tetragonal SrCuO₂, point defect Cd_Sr, 1 in 8
functional: HSE06
density of states within about 0.4 eV of the Fermi level: 0.144 states/eV per atom

ScCuOS (P4/nmm), (100) surface, 7.2 Å film
functional: HSE06
remark: doubtful: the cells may differ in a second way, such as a distortion that only some of them made, so their differences needn't come from the stated change
theoretical smallest direct gap: 2.620 eV

Na3FeF6 (P21/c)
functional: PBEsol+DMFT
largest lasting moment of a d shell in the paramagnet: 4.804 μB
largest instantaneous moment of a d shell: 4.822 μB

Zr₃Ti₂TaN₆ (C2/m, No. 12)
functional: HISS
theoretical band gap: 0.0 eV

MgCoO3 (R-3), (0001) surface, 18.0 Å film
functional: HSE06
theoretical band gap: 0.8 eV

TiSnPtS₆ (R3, No. 146), sheet, 1 layer
functional: LDA
mean electron mass: 0.87 electron masses

La₂Sc₂Ge₂N (I4/mmm, No. 139), point defect Ge_Sc⁰, 35-atom cell, from the pure elements
functional: PBEsol
defect formation energy: 3.0 eV

ScCo₄Al₈ (Immm, No. 71), point defect Pb_Al (next to 5 Al, 4 Co and 1 Sc), 1 in 16
functional: PBEsol
remark: doubtful: it relaxed to a cell whose proportions differ from the given one's by over 8%
substitution energy: 1.8 eV

TiMoN (P4/nmm, No. 129)
functional: MS1
density of states within about 0.2 eV of the Fermi level: 0.560 states/eV per atom

Fe3Ni2 (Pmna), (100) surface, 8.0 Å film
functional: LDA
work function: 5.2 eV

KNa₂SbCl₆ (R3, No. 146), point defect Kᵢ⁰, 30-atom cell, from the pure elements
functional: r²SCAN
remark: doubtful: it includes the strain energy of another functional's geometry
defect formation energy: -0.8 eV

InGa₂AlP₄ (P4̄2m, No. 111)
functional: PBEsol
energy of formation: -0.4 eV per atom

Sc3MnAl3Si2 (P31m), Sb substituting for Si, 1 in 6
functional: PBEsol
remark: not the ground state; doubtful
net spin moment of the cell: 3.393 μB

beta-PbO₂ (001) surface, 6.8 Å film
functional: SCAN
electron affinity: 6.8 eV

Co2Rh3PtNi2 (Cm)
functional: PET-OMat-S (machine-learned potential)
transverse speed of sound in a polycrystal: 2.871 km/s
elastic Debye temperature: 404.6 K

Ta₂Se (P4/nmm, No. 129)
functional: HSE06+D3(BJ)
remark: doubtful: it includes the strain energy of another functional's geometry
energy of formation: -0.6 eV per atom

Sc₄Rh₈Zn₂InGe (C2/m, No. 12)
functional: PBEsol
volume: 15 Å³ per atom

Ca2ScPd4Ge3 (P-4m2), neutral Ge-on-Pd antisite (site 1 of 3), 30-atom cell, from the pure elements
functional: PBEsol
defect formation energy: 0.9 eV

BaMg₂AgZn (I4mm, No. 107), point defect Au_Ag, 1 in 9
functional: HSE06
substitution energy: -1.0 eV

HfSe (P63/mmc), neutral Se vacancy, 36-atom cell
functional: r²SCAN
mean outward shift of the defect site's first shell of neighbours: -0.060 Å
largest shift of a host atom: 0.113 Å

NbNi2Si2 (I4/mmm), neutral Nb-on-Si antisite, 25-atom cell, from the pure elements
functional: PBEsol
defect formation energy: 3.8 eV

ZrNi5Pt3 (Imm2)
functional: EAM (force field)
shear modulus (Hill average): 52.20 GPa
Young's modulus (Hill average): 143.2 GPa
highest zone-centre vibration of the computed cell: 248.6 cm⁻¹
energy of mixing from ZrPt8 and ZrNi8 in the I4/mmm structure: -113.3 meV/atom
Poisson's ratio (Hill average): 0.371
longitudinal speed of sound in a polycrystal: 4.322 km/s

PtCu2Al (I-4m2), (100) surface, 3.7 Å film
functional: r²SCAN
remark: doubtful
density of states within about 0.2 eV of the Fermi level: 0.405 states/eV per atom

SrCaGa₂, (010) film, about 8 Å thick (on the ordered crystal's own axes), with Cd for the outermost Ca
functional: PBEsol
work function: 3.4 eV

ScTiCu₄Al₂ (Fddd, No. 70), point defect V_Cu⁰, 32-atom cell
functional: LDA
density of states within about 0.4 eV of the Fermi level: 0.354 states/eV per atom

Ti3NbCo4Si4 (Pm)
functional: HSE06
volume: 14 Å³ per atom

cubic La₂O₃, point defect Gd_La (site 1 of 2), 1 in 16
functional: MACE-MPA-0 (machine-learned potential)
substitution energy: 0.1 eV

TaNb₂Mo₃ (Cmm2, No. 35), point defect Zr_Ta, 1 in 4
functional: r²SCAN
substitution energy: 0.7 eV

Ag₄Si₂Te₅Se (Cm, No. 8)
functional: r²SCAN
volume: 29 Å³ per atom

FeMoO4 (F-43m)
functional: PBEsol
density of states within about 0.4 eV of the Fermi level: 0.375 states/eV per atom
spin polarisation near the Fermi level: -100 %
largest spin moment on one atom: 3.272 μB

Ti₄Co₃Pd (C2/m, No. 12)
functional: PBEsol
net moment: 0.2 μB per atom

Y2NiSi2 (C2/m), (010) surface, 8.3 Å film
functional: PBEsol
surface energy: 1.8 J/m²